First-principles data

Formula  Symmetry  Case  Functional  Remark  Result
SrScPt2Ga2  #164  -  r²SCAN  -  ρ_ph(300 K) in the ab plane 17.50 μΩ·cm; phonon contribution to the c-axis resistivity at 300 K 66.83 μΩ·cm; electron-phonon coupling constant λ 0.436; electron MFP at 300 K 6.121 nm
HfZrRe4  #216  -  optB88-vdW  -  density of states N(E) averaged over approximately E_F ± 0.2 eV 1.106 states/eV per atom
anti-CdI2-type dititanium oxide  -  -  GGA-PBEsol  -  in-plane ρλ product 21.76 10⁻¹⁶ Ω m²; ρλ product along [001] 10.29 10⁻¹⁶ Ω m²
SiSn  #44  -3% uniaxial deformation along [001]  r²SCAN  -  lattice parameter a 4.269 Å; length of lattice vector b 7.438 Å; unit-cell edge length c 7.103 Å; crystal density 4.323 g/cm³; average distance from each atom to its closest neighbor 2.477 Å; shortest center-to-vertex distance in the Si coordination polyhedron 2.366 Å
Cu2NiSiSe2Te2  #5  -  PBEsol+DMFT  -  maximum dynamically screened moment of a d shell in the paramagnetic state 0.535 μB; largest instantaneous d-electron local moment 1.037 μB; quasiparticle mass enhancement 1/Z 1.676
Na3TaSSe3  #160  -  SG4  doubtful: it includes the strain energy of another functional's geometry  formation enthalpy -0.9 eV atom⁻¹
RbIn2BiI6  #146  -  HISS  -  computed lowest direct band-gap energy E_dir 2.749 eV; m_h* (harmonic average over directions) 0.850 m_0; G_VRH 1.75 GPa; VRH Young's modulus 4.97 GPa; elastic stiffness constant C11 12.76 GPa; elastic stiffness constant C12 11.11 GPa
calcium nitride  #164  -  HSE06  -  lowest zone-centre optic mode frequency (negative when imaginary) 127.7 cm⁻¹
TlFeB2O6  #148  -  LDA+U  not the ground state  largest local spin magnetic moment μ_spin 4.295 μB
ScZn3  #194  -  HSE06  doubtful: it includes the strain energy of another functional's geometry  formation enthalpy -0.3 eV atom⁻¹
YGaH6  #166  -  GGA-PBEsol  -  lowest zone-centre optic mode frequency (negative when imaginary) 127.8 cm⁻¹
CaLa2Ga3  #123  -2.4% uniaxial deformation along [001]  r²SCAN  -  density of states N(E) averaged over approximately E_F ± 0.2 eV 0.614 states/eV per atom; strain-induced change in total energy 1.557 meV per atom; tension-positive uniaxial stress -1.100 GPa
Ag2In2SSe3  C2  -  PET-OMAD-S (machine-learned potential)  -  formation enthalpy -0.4 eV atom⁻¹
AgAuAs2O4  #6  -  GGA-PBEsol  -  effective mass of electrons 0.57 m_0
CoIn  #221  -  GGA-PBEsol  -  net magnetic moment μ 0.1 μB/atom
La5PdSn2  #139  -  PET-OMAD-S (machine-learned potential)  -  formation enthalpy -0.6 eV atom⁻¹
AlBAsSb  #160  -  GGA-PBEsol  -  mean atomic volume 21 A^3/atom
CaMgAgAu  #8  -  r²SCAN+D3(BJ)  -  computed band-gap energy 0.0 eV
Li2InGaSe4  #82  at a pressure of 3 GPa  r²SCAN  -  lattice parameter a 5.768 Å; unit-cell edge length c 11.13 Å; crystal density 4.613 g/cm³; average distance from each atom to its closest neighbor 2.429 Å; shortest center-to-vertex distance in the In coordination polyhedron 2.567 Å; maximum first-shell bond length around indium 2.567 Å
NbVCN  #187  -  GGA-PBEsol  -  elastic stiffness constant C13 223.5 GPa; elastic stiffness constant C33 624.2 GPa; elastic stiffness constant C44 213.5 GPa; largest local spin magnetic moment μ_spin 0.361 μB; ν_VRH 0.241; polycrystalline longitudinal sound velocity 8.951 km/s
LiSc3Pd4  #229  -  PET-OMAD-S (machine-learned potential)  -  formation enthalpy -0.8 eV atom⁻¹
V2B3  #63  +1% uniaxial deformation along [100]  GGA-PBEsol  -  lowest zone-centre optic mode frequency (negative when imaginary) 193.7 cm⁻¹
La3Sn2Ga  #164  -  HSE06  doubtful: the cell is unstable against strain in DFT  elastic stiffness constant C11 58.55 GPa; elastic stiffness constant C12 70.03 GPa; elastic stiffness constant C13 30.79 GPa; elastic stiffness constant C33 101.2 GPa; elastic stiffness constant C44 -2.52 GPa
Ga6Se5S  #156  -  r²SCAN+D3(BJ)  -  computed lowest direct band-gap energy E_dir 1.476 eV